When H_i defect in amorphous Sn-Zn oxide, cation ratio Sn:Zn = 1:2 (EF − E_CBM = 0, Δμ = 0 with respect to ½H₂) is calculated with HSE06 (remark: a learned potential made the glass; not checked against measurements; some of its traps are shallow in r2SCAN, and may ionise in a larger cell), the standard deviation over sites of the formation energy (charge -1) is 0.45 eV and the standard deviation over sites of the formation energy (charge -1, counting only the hydride at -1) is 0.40 eV.
We ran PBEsol ΔSCF on r²SCAN+rVV10 geometries on a surface O atom (bonded to Ti, and to Al of the adsorbate; accepting an H bond from O; 0.1 Å below the adsorbate-free surface's top heavy atom) beside the adsorbed product of the step O-H* + AlMe3 → O-AlMe2* + CH4 on hydroxylated anatase TiO₂(001) slab with 4.7 terminally bound OH per nm² of surface (at a coverage of 0.78/nm²) (remark: its lab check passed, but had no case like this; the real surface's full reconstruction is left out; the product may have lower forms) and found that its core-level O 1s binding energy (from the vacuum level of the adsorbate-free surface, calibrated to one measured line) is 535.68 eV and its core-level O 1s binding-energy shift (relative to the substrate's own line) is -0.01 eV.
When 2H-WSe2 (P63/mmc) with Mo on 4.17% of the W sites (6.7×10²⁰ cm⁻³) (bulk layered crystal, periodic array of neutral dopants, at the undoped r2SCAN+rVV10 lattice, no spin-orbit coupling) is calculated with HSE06 on r²SCAN+rVV10 geometries (remark: not checked against measurements), the shift of the valence band edge on doping (aligned at the host's cores) is -0.006 eV, the spectral weight kept by the valence band edge is 100 %, the share of the valence band edge on Mo is 4.0 %, the shift of the conduction band edge on doping (aligned at the host's cores) is -0.009 eV, the spectral weight kept by the conduction band edge is 99 % and the share of the conduction band edge on Mo is 7.4 %.
When a nearest-neighbor Oᵢ–Hf_In pair in cubic In₂O₃ (lowest-energy configuration for each charge state) is calculated with HSE06 (remark: the pair may not be bound; not checked against measurements), the transition level above valence band (+2/+1) is 0.28 eV, the pressure coefficient of the transition level's height above the valence band (+2/+1) is -20 meV/GPa and the pressure coefficient of the transition level's depth below the conduction band (+2/+1) is 57 meV/GPa.